DFT results

LAK gives O substituting for N in a TiN(001)/monoclinic ZrO2(010)/TiN(001) stack (in the interfacial atomic layer of the electrode at interface 1, 5 Ti nearest neighbours, areal density 9.2×10¹³ cm⁻²) (remark: one site in one model) a Bader charge of the O atom of -1.43 e.
transition-state theory with Eckart tunneling on ωB97M-V//ωB97X-D3(BJ) predicts that the gas-phase addition Mo((CH3)3CN)2(N(CH3)2)2 + H2O → Mo((CH3)3CNH)((CH3)3CN)(N(CH3)2)2(OH) (remark: not checked against measurements; may be far slower at low pressure) has a log10(k_∞/k_coll) at 100 °C of -12.4, a log10(k_∞/k_coll) at 200 °C of -11.0, a log10(k_∞/k_coll) at 300 °C of -10.1 and a log10(k_∞/k_coll) at 400 °C of -9.4.
RPBE//rev-vdW-DF2 gives CH3CHO(a) → CH3CO(a) + H(a) on the Ru(10-15) facet (remark: not checked against measurements) a ΔE of reaction with adsorbates at infinite separation of -0.23 eV.
transition-state theory on r2SCAN+rVV10 gives the reaction SiMe2(nBu)(NMe2) → SiMe2(nBu)* + NMe2* (SiMe2(nBu)(NMe2) = butyl(dimethylamino)dimethylsilane) on pristine W(110) (A = 1.13 nm², P = 10 Pa) (remark: this method missed its lab check on sticking probabilities; a lower path may exist; crowded by its periodic images; the product can fall back, so it assumes a further step that takes 1 s; with estimated vibrations) a log10(net TOF / s⁻¹) at 150 °C, without competing reactions of 4.3, a log10(net TOF / s⁻¹) at 250 °C, without competing reactions of 3.7, a log10(net TOF / s⁻¹) at 350 °C, without competing reactions of 0.9 and a log10(net TOF / s⁻¹) at 450 °C, without competing reactions of -1.6.
DD-r2SCAN gives a vacancy of In in InGaZnO4 (space group P2/m) (with its cations ordered, on the In site with 6 O neighbours at a mean 2.19 Å, net spin 1 μB at charge -2 and 0 μB at charge -3) a mass-weighted atomic displacement between the relaxed -2 and -3 charge states of 3.06 amu^½ Å and a maximum atomic displacement between charge states -2 and -3 of 0.19 Å.
r2SCAN-D4//ωB97X-D3(BJ) gives the gas-phase dissociative electron attachment e⁻ + (SiMe2OMe)2O → CH3Si(O)(CH3)OCH3⁻ + SiMe2(OMe) (parent molecule: 1,3-dimethoxytetramethyldisiloxane) (remark: not checked against measurements) a 0 K thermochemical limit for the reaction of 2.76 eV.
ωB97X-D3(BJ) gives GaF3 + Zn(C2H5)2 → Ga(C2H5)F2 + Zn(C2H5)F (gas-phase ligand exchange) an entropy of reaction at 298 K and 1 bar of 14.0 J/(mol K) and a ΔZPE of reaction of 2.6 kJ mol⁻¹.
LAK on r2SCAN geometries predicts that an In atom (neighbours O at 2.04, 2.13, 2.14 and 2.15 Å; nearest metal Ga at 2.90 Å; 1.95 Å from the defect) at an O vacancy (charge +1; the missing O was bonded to 1 In, 1 Ga and 1 Zn; nearest metals Ga at 1.7 Å, In at 2.0 Å, Zn at 2.3 Å, In at 3.2 Å and Zn at 3.4 Å) in amorphous 4:2:3 indium-gallium-zinc oxide (remark: a learned potential made the glass; this form is never the stable one in HSE06) has a s contribution to the local spin moment in the PAW sphere of 0.024 electrons, a p contribution to the atom's net spin in its projector augmented-wave (PAW) sphere of 0.038 electrons and an on-site d spin population (PAW sphere) of 0.012 electrons.
ωB97M-V//ωB97X-D3(BJ) predicts that gas-phase cleavage of the parent ion WH2Cl2⁺ into the fragment ion WHCl2⁺ and atomic H (remark: not checked against measurements) has an energy change on dissociation at 0 K of 2.85 eV.
PBE0-D3(BJ)/SMD//B3LYP-D4 gives the aqueous cleavage of the Si-Br bond of SiH(SiH3)2-Br (a cluster model of silicon after a halogen's etch) by water (3 further explicit waters, in pure water, associative path) (remark: this method missed its lab check; no saddle was found, so a constrained structure stands in for it) a G_rel of the 1st TS (forming Si–O bond, 25 °C, zero at separated reactants) of 23.3 kJ mol⁻¹.
a collision-limit estimate on PBE0-D3(BJ) gives the gas-phase reaction W(NtBu)2(NMe2)2 → W(NtBu)2(NMe2) + NMe2 (remark: not checked against measurements) a maximum possible log10 k∞ at 200 °C, k∞ in s⁻¹ of -17.7, a maximum possible log10 k∞ at 300 °C, k∞ in s⁻¹ of -11.1 and a maximum possible log10 k∞ at 400 °C, k∞ in s⁻¹ of -6.4.
scalar-relativistic r2SCAN gives the Ge–Sr pair (neutral atoms, isolated) (lowest state found, φ defined by V(r) = (Z_1Z_2e²/4πε_0r)φ(r)) (remark: not checked against measurements) a screening function χ at an internuclear separation of 0.7 Å of 0.0240, a screening function χ at an internuclear separation of 0.8 Å of 0.0164, a screening function χ at an internuclear separation of 0.9 Å of 0.0116, a screening function χ at an internuclear separation of 1 Å of 0.00845, a screening function χ at an internuclear separation of 1.1 Å of 0.00619 and a screening function χ at an internuclear separation of 1.2 Å of 0.00452.
r2SCAN+rVV10 gives Ge-doped polar orthorhombic Hf0.5Zr0.5O2 (Pca2₁) with Ge on 6.25% of cation sites (Hf15Zr15Ge2O64 SQS (one configuration), (001) film strained biaxially by -1%, collective polarization reversal, o-t-o path) a mean distance moved by the anions relative to the cations of 0.511 Å and a Z* of an anion averaged over its travel of -1.97 e.
HSE06-D3(BJ)//r2SCAN+rVV10 gives the reaction O-H* + WCl5 → O-WCl4* + HCl at a full inhibitor layer of bis(dimethylamino)dimethylsilane (bound by SiMe2(NMe2)2 + H* → SiC4H12N* + C2H7N; 1.8 per nm²) on a-Al2O3 slab with 7.2 surface OH per nm² (1.11 nm² of surface per supercell) (remark: not checked against measurements; one patch of a glass that a learned potential made; the slab has a lower form) an E(adsorbed products) − E(separated reactants) of -1.38 eV and a ΔE, separated reactants → separated products of -1.42 eV.
HSE06 on r2SCAN geometries predicts that ZnO (P63mc) with Sn on 6.25% of the Zn sites (2.6×10²¹ cm⁻³) (periodic array of neutral dopants, at the undoped r2SCAN lattice, no spin-orbit coupling) (remark: not checked against measurements; one dopant per cell can't show mixed charge states) has a number of free charge carriers in the host bands per impurity atom of 0.00.
optB88-vdW on rev-vdW-DF2 geometries gives an ordered monolayer of the carboxylic acid C11H5F17O2 (R-COOH → RCOO* + ½ H2, R = 1H,1H,2H,2H-perfluorodecyl) on uncoated TiN(100) substrate (remark: not checked against measurements; a small difference, which magnifies errors) an incremental reaction energy per added molecule (2.80 → 3.20 nm⁻², negative if exothermic) of -3.6 eV and an incremental reaction energy per added molecule (3.20 → 3.74 nm⁻², negative if exothermic) of -3.7 eV.
RPBE predicts that a H_{i} center in Ni (nickel) (space group Fm-3m) (FM, lowest-energy site, H coordinated by 6 Ni) has a H vibrational energy ħω (lowest of three modes, frozen host lattice) of 94 meV, a H vibrational energy ħω (middle of three modes, frozen host lattice) of 94 meV and an energy of the highest of the three local vibrational modes of H in a frozen host lattice of 94 meV.
optB88-vdW//rev-vdW-DF2 gives the reaction Al(hfac)(CH3)* → Al(CH3)* + hfac* on Cu(111) (hfac: hexafluoroacetylacetonate) (remark: the same calculation in rev-vdW-DF2 missed its lab check; the top lies below the separated reactants or products) an activation energy (E_a) relative to the adsorbed reactant state of 1.63 eV.
r2SCAN+rVV10 predicts that one Mg atom on free-standing monolayer 1H-MoSe2 with two Se vacancies, one in each face and as close as they can be (where it lands, in a periodic sheet of 79 atoms) has an E_HOMO vs. vacuum level on the side with the atom of -4.75 eV and a lowest unoccupied molecular orbital (LUMO) energy with respect to the vacuum on the atom's side of the sheet of -4.07 eV.
r2SCAN on r2SCAN+rVV10 geometries gives As-substituted 2H-MoSe2 (P63/mmc, 1% of Se replaced, N_As = 3.2×10²⁰ cm⁻³) (layered bulk crystal, periodic neutral dopants, pristine r2SCAN+rVV10 cell, no SOC) (remark: not checked against measurements) an E_V − E_F of 0.157 eV and an energy difference between the conduction band edge and the Fermi level (E_c − E_F) of 1.127 eV.
r2SCAN+rVV10 predicts that the reaction C3H8(g) → CH(CH3)2* + H* (dissociative adsorption; CH(CH3)2 goes to the Ga atom and H to the N atom) at two bonded surface atoms (bare Ga and bare N) on adsorbate-free GaN(10-10) (slab model with a 1.32 nm² lateral cell) has a d(C–Ga) at the TS (bond formed) of 2.21 Å, a d(H–N) at the TS (bond formed) of 1.43 Å, a R(C-H) in the transition-state geometry, bond broken of 1.40 Å and a lower bound on the imaginary frequency of the transition state of 1545 cm-1.
r2SCAN-D4//PBE0-D3(BJ) gives the gas-phase reaction IrCl4 → IrCl3 + Cl (remark: not checked against measurements; a ground state's spin is unsure) a bond dissociation enthalpy (BDE) at 298 K of 264.2 kJ mol⁻¹.
detailed balance with unit sticking on RPBE//rev-vdW-DF2 gives MoO2F on Mo(110) (remark: the same calculation in rev-vdW-DF2 missed its lab check on binding energies) a log10 of the desorption rate constant in s⁻¹ at 200 °C of -21.9, a log10 of the desorption rate constant in s⁻¹ at 300 °C of -14.9 and a log10 of the desorption rate constant in s⁻¹ at 400 °C of -10.1.
HSE06 predicts that an I_{Ge} center in zincblende Ge0.5Si0.5 has a zero-phonon transition energy for electron capture by the q = +2 defect of 0.75 eV, a lattice relaxation energy for electron capture by the +2 charge state of 0.03 eV, a photoluminescence peak energy for radiative recombination of a conduction-band electron with the defect in charge state +2 of 0.72 eV and a photoluminescence linewidth at 300 K for recombination of a conduction-band electron with the defect in charge state +2 of 0.10 eV.